Simulation summary

GaLaSb2 (#63) / a learned potential, on slabs that it relaxed and DFT didn't / ⟨γ⟩_Wulff (MLIP-relaxed slabs, not DFT-relaxed): 0.84 J/m2 / percentage area of the dominant form in the equilibrium habit, from slabs optimised with a machine-learned interatomic potential and not DFT: 52 % / flatness of the Wulff construction from slabs optimized with a machine-learned interatomic potential and not with DFT: 1.07 / elongation of the Wulff polyhedron based on surface slabs relaxed by a machine-learned force field instead of DFT: 1.16 / sphericity of the equilibrium crystal shape from slabs relaxed with a machine-learning potential rather than DFT: 0.93
B3ClN4SSr3 (#36) / a learned potential, on slabs that it relaxed and DFT didn't / ⟨γ⟩_Wulff (MLIP-relaxed slabs, not DFT-relaxed): 0.47 J/m2 / percentage area of the dominant form in the equilibrium habit, from slabs optimised with a machine-learned interatomic potential and not DFT: 46 % / flatness of the Wulff construction from slabs optimized with a machine-learned interatomic potential and not with DFT: 1.33 / elongation of the Wulff polyhedron based on surface slabs relaxed by a machine-learned force field instead of DFT: 2.58 / sphericity of the equilibrium crystal shape from slabs relaxed with a machine-learning potential rather than DFT: 0.76
In5N8Zn7 (#156), face: (1 1 0) / a learned potential, on slabs that it relaxed and DFT didn't / ⟨γ⟩_Wulff (MLIP-relaxed slabs, not DFT-relaxed): 0.72 J/m2 / percentage area of the dominant form in the equilibrium habit, from slabs optimised with a machine-learned interatomic potential and not DFT: 58 % / flatness of the Wulff construction from slabs optimized with a machine-learned interatomic potential and not with DFT: 2.43 / elongation of the Wulff polyhedron based on surface slabs relaxed by a machine-learned force field instead of DFT: 1 / sphericity of the equilibrium crystal shape from slabs relaxed with a machine-learning potential rather than DFT: 0.76 / proportion of the equilibrium habit covered by {110} faces, based on MLP-relaxed slabs without DFT re-relaxation: 23 %
Ag3O4V (#218) / a learned potential, on slabs that it relaxed and DFT didn't / ⟨γ⟩_Wulff (MLIP-relaxed slabs, not DFT-relaxed): 0.55 J/m2 / percentage area of the dominant form in the equilibrium habit, from slabs optimised with a machine-learned interatomic potential and not DFT: 71 % / flatness of the Wulff construction from slabs optimized with a machine-learned interatomic potential and not with DFT: 1 / elongation of the Wulff polyhedron based on surface slabs relaxed by a machine-learned force field instead of DFT: 1 / sphericity of the equilibrium crystal shape from slabs relaxed with a machine-learning potential rather than DFT: 0.94
CoSiSr (#129) / a learned potential, on slabs that it relaxed and DFT didn't / ⟨γ⟩_Wulff (MLIP-relaxed slabs, not DFT-relaxed): 0.78 J/m2 / percentage area of the dominant form in the equilibrium habit, from slabs optimised with a machine-learned interatomic potential and not DFT: 50 % / flatness of the Wulff construction from slabs optimized with a machine-learned interatomic potential and not with DFT: 2.71 / elongation of the Wulff polyhedron based on surface slabs relaxed by a machine-learned force field instead of DFT: 1 / sphericity of the equilibrium crystal shape from slabs relaxed with a machine-learning potential rather than DFT: 0.81
Co4Fe9Zn12 (#139) / a learned potential, on slabs that it relaxed and DFT didn't / ⟨γ⟩_Wulff (MLIP-relaxed slabs, not DFT-relaxed): 1.45 J/m2 / percentage area of the dominant form in the equilibrium habit, from slabs optimised with a machine-learned interatomic potential and not DFT: 51 % / flatness of the Wulff construction from slabs optimized with a machine-learned interatomic potential and not with DFT: 1 / elongation of the Wulff polyhedron based on surface slabs relaxed by a machine-learned force field instead of DFT: 1.34 / sphericity of the equilibrium crystal shape from slabs relaxed with a machine-learning potential rather than DFT: 0.91
INiSiSm2 (#187) / a learned potential, on slabs that it relaxed and DFT didn't / ⟨γ⟩_Wulff (MLIP-relaxed slabs, not DFT-relaxed): 0.87 J/m2 / percentage area of the dominant form in the equilibrium habit, from slabs optimised with a machine-learned interatomic potential and not DFT: 35 % / flatness of the Wulff construction from slabs optimized with a machine-learned interatomic potential and not with DFT: 1.86 / elongation of the Wulff polyhedron based on surface slabs relaxed by a machine-learned force field instead of DFT: 1 / sphericity of the equilibrium crystal shape from slabs relaxed with a machine-learning potential rather than DFT: 0.90
InS (#8) / a learned potential, on slabs that it relaxed and DFT didn't / ⟨γ⟩_Wulff (MLIP-relaxed slabs, not DFT-relaxed): 0.41 J/m2 / percentage area of the dominant form in the equilibrium habit, from slabs optimised with a machine-learned interatomic potential and not DFT: 36 % / flatness of the Wulff construction from slabs optimized with a machine-learned interatomic potential and not with DFT: 2.72 / elongation of the Wulff polyhedron based on surface slabs relaxed by a machine-learned force field instead of DFT: 1.24 / sphericity of the equilibrium crystal shape from slabs relaxed with a machine-learning potential rather than DFT: 0.74
Co6NbTe3 (#176) / a learned potential, on slabs that it relaxed and DFT didn't / ⟨γ⟩_Wulff (MLIP-relaxed slabs, not DFT-relaxed): 0.89 J/m2 / percentage area of the dominant form in the equilibrium habit, from slabs optimised with a machine-learned interatomic potential and not DFT: 32 % / flatness of the Wulff construction from slabs optimized with a machine-learned interatomic potential and not with DFT: 1 / elongation of the Wulff polyhedron based on surface slabs relaxed by a machine-learned force field instead of DFT: 1.51 / sphericity of the equilibrium crystal shape from slabs relaxed with a machine-learning potential rather than DFT: 0.94
Ni2FeO2(BO3) (Pbam) / a learned potential, on slabs that it relaxed and DFT didn't / ⟨γ⟩_Wulff (MLIP-relaxed slabs, not DFT-relaxed): 1.58 J/m2 / percentage area of the dominant form in the equilibrium habit, from slabs optimised with a machine-learned interatomic potential and not DFT: 38 % / flatness of the Wulff construction from slabs optimized with a machine-learned interatomic potential and not with DFT: 1.29 / elongation of the Wulff polyhedron based on surface slabs relaxed by a machine-learned force field instead of DFT: 1.24 / sphericity of the equilibrium crystal shape from slabs relaxed with a machine-learning potential rather than DFT: 0.89
AlCaClO5Y2 (#129) / a learned potential, on slabs that it relaxed and DFT didn't / ⟨γ⟩_Wulff (MLIP-relaxed slabs, not DFT-relaxed): 0.40 J/m2 / percentage area of the dominant form in the equilibrium habit, from slabs optimised with a machine-learned interatomic potential and not DFT: 75 % / flatness of the Wulff construction from slabs optimized with a machine-learned interatomic potential and not with DFT: 6.38 / elongation of the Wulff polyhedron based on surface slabs relaxed by a machine-learned force field instead of DFT: 1 / sphericity of the equilibrium crystal shape from slabs relaxed with a machine-learning potential rather than DFT: 0.55
KTi2W3In2 (P4/nmm) / a learned potential, on slabs that it relaxed and DFT didn't / ⟨γ⟩_Wulff (MLIP-relaxed slabs, not DFT-relaxed): 0.37 J/m2 / percentage area of the dominant form in the equilibrium habit, from slabs optimised with a machine-learned interatomic potential and not DFT: 83 % / flatness of the Wulff construction from slabs optimized with a machine-learned interatomic potential and not with DFT: 9.57 / elongation of the Wulff polyhedron based on surface slabs relaxed by a machine-learned force field instead of DFT: 1 / sphericity of the equilibrium crystal shape from slabs relaxed with a machine-learning potential rather than DFT: 0.45
BiInO3 (#87) / a learned potential, on slabs that it relaxed and DFT didn't / ⟨γ⟩_Wulff (MLIP-relaxed slabs, not DFT-relaxed): 0.50 J/m2 / percentage area of the dominant form in the equilibrium habit, from slabs optimised with a machine-learned interatomic potential and not DFT: 43 % / flatness of the Wulff construction from slabs optimized with a machine-learned interatomic potential and not with DFT: 1 / elongation of the Wulff polyhedron based on surface slabs relaxed by a machine-learned force field instead of DFT: 1.08 / sphericity of the equilibrium crystal shape from slabs relaxed with a machine-learning potential rather than DFT: 0.92
WMn4Pb4 (C2/m) / a learned potential, on slabs that it relaxed and DFT didn't / ⟨γ⟩_Wulff (MLIP-relaxed slabs, not DFT-relaxed): 0.55 J/m2 / percentage area of the dominant form in the equilibrium habit, from slabs optimised with a machine-learned interatomic potential and not DFT: 36 % / flatness of the Wulff construction from slabs optimized with a machine-learned interatomic potential and not with DFT: 1.02 / elongation of the Wulff polyhedron based on surface slabs relaxed by a machine-learned force field instead of DFT: 1.89 / sphericity of the equilibrium crystal shape from slabs relaxed with a machine-learning potential rather than DFT: 0.84
GeIr2Mg (#225) / a learned potential, on slabs that it relaxed and DFT didn't / ⟨γ⟩_Wulff (MLIP-relaxed slabs, not DFT-relaxed): 1.53 J/m2 / percentage area of the dominant form in the equilibrium habit, from slabs optimised with a machine-learned interatomic potential and not DFT: 99 % / flatness of the Wulff construction from slabs optimized with a machine-learned interatomic potential and not with DFT: 1 / elongation of the Wulff polyhedron based on surface slabs relaxed by a machine-learned force field instead of DFT: 1 / sphericity of the equilibrium crystal shape from slabs relaxed with a machine-learning potential rather than DFT: 0.91